First-principles data

r²SCAN+rVV10 predicts that one Au atom on free-standing monolayer 1H-WS2 with one S vacancy in the upper face (where it lands from above, in a periodic sheet of 80 atoms) has an E_HOMO vs. vacuum level on the side with the atom of -4.62 eV and a lowest unoccupied level relative to vacuum on the atom side of -4.30 eV.

r²SCAN predicts that the fcc Rh(111)/rocksalt TiN(001)/fcc Rh(111) heterostructure with a TiN thickness of 2 atomic planes (stack listed bottom to top, 16:11:16 surface unit cells, maximum strain 1.6%, twist between close-packed rows of successive crystals 4° then 4°, leads aligned) (remark: an idealized interface) has an interlayer separation, TiN to upper rhodium of 2.29 Å, a closest N-Rh approach between the TiN and the upper Rh of 2.21 Å and a closest Ti-Rh approach between the TiN and the upper Rh of 2.36 Å.

r²SCAN predicts that a Ga atom (bonded to 4 O; 3.37 Å from the defect) at interstitial H (charge +1; as a hydroxyl; nearest metals Ga at 2.4 Å, Zn at 2.5 Å, In at 2.7 Å, Ga at 2.8 Å and In at 3.1 Å) in amorphous InGaZnO4 (remark: not checked against measurements; a learned potential made the glass; without the cell's charged background, about 0.2 eV higher per unit of positive charge; with the core hole its sign may differ) has an initial-state Ga 1s binding energy relative to the average for gallium in the defect-free film of 0.43 eV and a defect-induced initial-state shift in the Ga 1s binding energy of the same atom of -0.03 eV.

optB88-vdW//rev-vdW-DF2 predicts that BNB_ads on molybdenum (110) (remark: the same calculation in rev-vdW-DF2 missed its lab check) has a formation energy relative to BH3(g), NH3(g) and H2(g) of -3.27 eV.

RPA@PBEsol//r²SCAN+rVV10 gives GaMe3 adsorbed on Si(111), with one H on each top Si atom (coverage 0.87 per nm², intact) (remark: not checked against measurements) an E_ads (negative for stable adsorption) of -0.27 eV.

LDA on r²SCAN+rVV10 geometries predicts that a parallel-plate capacitor of wurtzite-type AlN(0001) with both Pt(001) plates grounded (8 cation layers thick, fcc Pt strained to match the film, abrupt interfaces, single domain) (remark: not checked against measurements) has an out-of-plane electric field E_z inside the film (negative if antiparallel to P) of 0.7 MV/cm.

scalar-relativistic LDA gives an isolated pair of neutral Ag and Ba atoms (lowest electronic state found, relative to the separate atoms) (remark: not checked against measurements) an E_int at R = 0.8 Å of 708.6 eV, an E_int at R = 0.9 Å of 444.6 eV, an E_int at R = 1 Å of 277.3 eV, an E_int at R = 1.1 Å of 174.0 eV, an E_int at R = 1.2 Å of 110.8 eV and an E_int at R = 1.3 Å of 71.44 eV.

r²SCAN on r²SCAN+rVV10 geometries predicts that a free-standing (011) slab of polar orthorhombic (Pca21) Hf0.5Zr0.5O2 with 8 cation layers (c-axis polarization, alternating hafnium and zirconium planes, HF uptake of 3 per 37 Å² per side) (remark: not checked against measurements) has a ΔE_bulk of the parent phase relative to the m-phase (P21/c) of 54.6 meV per cation.

ωB97M-V//ωB97X-D3(BJ) predicts that the gas-phase electron–CoF(CO)2 collision process yielding the Co(CO)2⁺ fragment ion, a neutral F atom and 2 free electrons (remark: not checked against measurements) has a thermodynamic threshold (T = 0 K) of 11.35 eV.

r²SCAN ΔSCF on r²SCAN+rVV10 geometries gives a Cl atom (bonded to Ga; accepting an H bond from O; one of 3 alike) of intact adsorbed GaCl3 on α-cristobalite SiO2(101) surface with 4.9 single silanol groups per nm² (at a coverage of 0.61/nm²) (remark: its lab check passed, but had no case like this) a BE(Cl 2p3/2) relative to E_vac of the surface prior to adsorption (single-line experimental calibration) of 205.05 eV.

r²SCAN-D4//ωB97X-D3(BJ) gives gaseous AlCl3(CO) (name: carbonyltrichloroaluminium) (remark: not checked against measurements) a vertical IP of 10.69 eV, an adiabatic ionization energy of 10.58 eV, a vertical electron affinity (VEA) of 0.56 eV, an electron affinity (adiabatic) of 1.80 eV and an anion vertical detachment energy of 2.84 eV.

LDA predicts that polar o-ZrO2 with 6.25% of the cations replaced by Er and 1.56% of the O sites left vacant as compensation (one Zr30Er2O63 quasi-random supercell as a single-domain (001) film, equibiaxial strain of -2%, Voigt axes set with 1 on the long axis and 3 on the polarization vector counted from the fluorite structure) (remark: not checked against measurements) has a stress-form piezoelectric constant (e31) of 0.06 C/m2, a stress-form piezoelectric constant (e32) of -1.93 C/m2, a stress-form piezoelectric constant (e15) of 0.11 C/m2 and a stress-form piezoelectric constant (e24) of 0.93 C/m2.

HSE predicts that a Sb-on-Al substitution in Al7BN8 (No. 8) (ordered alloy, Wyckoff position 4b, coordinated by 4 N at an average distance of 1.90 Å) has a shortest Sb–N bond length, q = +2 of 1.95 Å, a displacement of Sb from the lattice site in charge state +2 of 0.05 Å, a shortest Sb–N bond length, q = +1 of 2.00 Å, a displacement of Sb from the lattice site in charge state +1 of 0.20 Å, a shortest Sb–N bond length, q = 0 of 2.05 Å and a displacement of Sb from the lattice site in charge state 0 of 0.33 Å.

optB88-vdW//r²SCAN+rVV10 gives the reaction N-H* + SiH3(nBu) → N-SiH2(nBu)* + H2 (SiH3(nBu) = butylsilane) on amorphous Si3N4 film surface with NH2 and NH site densities of 4.3 and 4.3 nm⁻², respectively (simulation cell cross-section 1.16 nm²) (remark: r2SCAN+rVV10 missed its lab check on barriers; its edge-sharing tetrahedra may be unusually reactive; one patch of a glass that a learned potential made; the slab has a lower form) an activation barrier from the adsorbed state of 1.60 eV and an E_TS relative to the separated reactants of 0.80 eV.

r²SCAN gives a Ga atom (neighbours O at 1.84, 1.86 and 1.92 Å; nearest metal In at 2.90 Å; 1.9 Å from the defect) with the most spin in its sphere at an O vacancy holding one H (charge 0; as H on metal; the missing O was bonded to 1 In and 2 Ga; nearest metals In at 1.8 Å, Ga at 1.9 Å, Ga at 2.4 Å, Zn at 2.8 Å and In at 3.0 Å) in amorphous In-Ga-Zn oxide (In:Ga:Zn = 2:3:1) (remark: not checked against measurements; a learned potential made the glass; this method's Ga and In couplings were 30 to 70% too small in two measured radicals; the isotropic part lacks core polarization; this form is never the stable one in HSE06) a Ga-69 isotropic HFCC of 1605 MHz, a principal value of A(⁶⁹Ga) with the smallest magnitude of 1549 MHz, an intermediate-magnitude principal value of the ⁶⁹Ga hyperfine tensor of 1553 MHz and a ⁶⁹Ga hyperfine principal value (largest in magnitude) of 1712 MHz.

ωB97M-V//ωB97X-D3(BJ) gives the gas-phase dissociation Si(tBu)F2⁻ → SiF2 + tBu⁻ (remark: not checked against measurements) an energy of dissociation at 0 K of 3.21 eV.